DFT results

At the r²SCAN level, B-type Y2O3 ([100] axis strained by +2.25%, remaining dimensions unchanged) shows a lowest ω_opt(Γ) (< 0 if imaginary) of 90.45 cm^-1.
At the r²SCAN level, the Sr-Ag-Hg compound Sr2AgHg (#38) shows a lowest ω_opt(Γ) (< 0 if imaginary) of 61.45 cm^-1.
According to GGA-PBEsol, Li2SiSe3 (#44) has a lowest ω_opt(Γ) (< 0 if imaginary) of 45.15 cm^-1.
At the MACE-MPA-0 (machine-learned potential) level, BaB2PbO6 (#148) shows a lowest ω_opt(Γ) (< 0 if imaginary) of 67.46 cm^-1.
At the MACE-MPA-0 (machine-learned potential) level, Y2SbSe (#123) shows a lowest ω_opt(Γ) (< 0 if imaginary) of 57.04 cm^-1.
According to GGA-PBEsol, WSnO4 (P213) has a lowest ω_opt(Γ) (< 0 if imaginary) of 44.85 cm^-1.
At the PET-OMat-S (machine-learned potential) level, the Y-Co-Ga compound YCo4Ga (#216) ([001] axis strained by -3%, remaining dimensions unchanged) shows a lowest ω_opt(Γ) (< 0 if imaginary) of 113.1 cm^-1.
According to N12, LiRb2AsF6 (#225) has a lowest ω_opt(Γ) (< 0 if imaginary) of -125.9 cm^-1, an average ε_∞ of 2.427, a mean long-wavelength refractive index of 1.558 and a birefringence Δn (n_e − n_o) of 0.000.
At the GGA-PBEsol level, Na2LiPSe4 (I-4) shows a lowest ω_opt(Γ) (< 0 if imaginary) of 34.85 cm^-1, an average ε_∞ of 5.370 and a mean long-wavelength refractive index of 2.317.
According to PET-OMAD-S+D3(BJ) (machine-learned potential), Ga2In2STe3 (#156) (under biaxial strain of +3% in the (0001) plane) has a lowest ω_opt(Γ) (< 0 if imaginary) of 12.49 cm^-1.
According to GGA-PBEsol, LuScTa2O8 (lutetium scandium tantalum oxide) (#5) has a lowest ω_opt(Γ) (< 0 if imaginary) of 107.2 cm^-1, an average ε_∞ of 5.108 and a mean long-wavelength refractive index of 2.260.
As measured, SiC (6H, P63mc) at ambient pressure has a thermal conductivity of 273 W/(m K) (single crystal, along c, 300 K, semi-insulating). As measured, SiC (hexagonal α, P63mc) at ambient pressure has a thermal conductivity of 490 W/(m K) (single crystal, in the basal plane, 298 K). As measured, SiC (phase not stated) at ambient pressure has a thermal conductivity of 4.9 W/(cm K) (300 K). According to r²SCAN, 8H-SiC (under 2.5 GPa) has a lowest ω_opt(Γ) (< 0 if imaginary) of 115.4 cm^-1, a lattice thermal conductivity at 300 K, averaged over x, y and z of 368.0 W/m·K, a phonon thermal conductivity perpendicular to the c-axis at 300 K of 415.2 W/m·K, a c-axis lattice thermal conductivity at 300 K of 273.6 W/m·K and a directionally averaged lattice thermal conductivity at 300 K without isotope scattering of 419.6 W/m·K.
At the HSE06 level, Zn5Se2Te3 (I-4m2) shows a lowest ω_opt(Γ) (< 0 if imaginary) of 45.08 cm^-1.
At the r²SCAN level, SnGe2Pb2 (#8) shows a lowest ω_opt(Γ) (< 0 if imaginary) of 14.82 cm^-1.
At the PET-OMAD-S (machine-learned potential) level, HfV3P2 (I4mm) shows a lowest ω_opt(Γ) (< 0 if imaginary) of 126.1 cm^-1.
According to GGA-PBEsol, the Mn-Cu-Al compound MnCu2Al (#225) (same cell size and shape as MnNi2Al) has a lowest ω_opt(Γ) (< 0 if imaginary) of 181.0 cm^-1.
At the PET-MAD-S 1.6 (machine-learned potential) level, BaGe2F6 (#71) shows a lowest ω_opt(Γ) (< 0 if imaginary) of -129.2 cm^-1.
According to r²SCAN, Ca3PbO5 (calcium lead oxide) (#215) has a lowest ω_opt(Γ) (< 0 if imaginary) of -60.73 cm^-1 and a birefringence Δn (n_e − n_o) of 0.000.
At the r²SCAN level, TiVSi (titanium vanadium silicide) (#129) (uniaxially strained by -1% along [100]) shows a lowest ω_opt(Γ) (< 0 if imaginary) of 166.9 cm^-1.
At the MACE-MPA-0 (machine-learned potential) level, the Y-Cu compound YCu (#194) (same cell size and shape as YPt) shows a lowest ω_opt(Γ) (< 0 if imaginary) of 76.67 cm^-1.
At the GGA-PBEsol level, the Y-Ag-Zn compound Y3AgZn2 (#123) shows a lowest ω_opt(Γ) (< 0 if imaginary) of 75.73 cm^-1, a ρ_ph(300 K) in the ab plane of 54.31 μΩ-cm, a phonon contribution to the c-axis resistivity at 300 K of 80.97 μΩ-cm, an electron-phonon coupling strength λ of 0.483 and a mean free path of electrons at 300 K of 3.072 nm.
At the LDA level, the Y-Al-Ga compound YAlGa (#187) (remark: doubtful: it relaxed to a cell whose proportions differ from the given one's by over 8%) shows a lowest ω_opt(Γ) (< 0 if imaginary) of 87.02 cm^-1.
At the MACE-MPA-0 (machine-learned potential) level, TlHg2LiSe2S2 (#5) shows a lowest ω_opt(Γ) (< 0 if imaginary) of 23.15 cm^-1.
At the rigid-ion Morse (force field) level, Zn2SnO4 (zinc tin oxide) (#121) shows a lowest ω_opt(Γ) (< 0 if imaginary) of 135.8 cm^-1.
At the GGA-PBEsol level, LiAlC (lithium aluminum carbide) (#216) shows a lowest ω_opt(Γ) (< 0 if imaginary) of 537.1 cm^-1, an average ε_∞ of 7.281, a mean long-wavelength refractive index of 2.698 and a birefringence Δn (n_e − n_o) of 0.000.
According to GAM, CsAg2Cl3 (cesium silver chloride) (#71) (same cell size and shape as RbAg2Cl3) has a lowest ω_opt(Γ) (< 0 if imaginary) of 19.84 cm^-1, an average ε_∞ of 3.229 and a mean long-wavelength refractive index of 1.797.
According to MACE-MPA-0 (machine-learned potential), GaInNAs (#156) has a lowest ω_opt(Γ) (< 0 if imaginary) of 34.60 cm^-1.
According to GGA-PBEsol, the Zr-Cr compound ZrCr2 (#227) (same cell size and shape as TaCr2) has a lowest ω_opt(Γ) (< 0 if imaginary) of 212.8 cm^-1.
According to r²SCAN+D4, Ca2MgO3 (calcium magnesium oxide) (#71) (under 4.5 GPa) has a lowest ω_opt(Γ) (< 0 if imaginary) of 97.55 cm^-1, an average ε_∞ of 3.444 and a mean long-wavelength refractive index of 1.856.
According to GGA-PBEsol, Cu2GaScS4 (copper gallium scandium sulfide) (#121) has a lowest ω_opt(Γ) (< 0 if imaginary) of 68.63 cm^-1.
According to GGA-PBEsol, GaBAs2 (#156) (under biaxial strain of -1.2% in the (0001) plane) has a lowest ω_opt(Γ) (< 0 if imaginary) of 73.24 cm^-1, a lattice thermal conductivity at 300 K, averaged over x, y and z of 46.67 W/m·K, a phonon thermal conductivity perpendicular to the c-axis at 300 K of 52.03 W/m·K, a c-axis lattice thermal conductivity at 300 K of 35.94 W/m·K and a directionally averaged lattice thermal conductivity at 300 K without isotope scattering of 47.73 W/m·K.
At the GGA-PBEsol level, anti-CdI2-type Ta2C (+2.4% [11-20]/[1-100] shear strain) shows a lowest ω_opt(Γ) (< 0 if imaginary) of 123.7 cm^-1.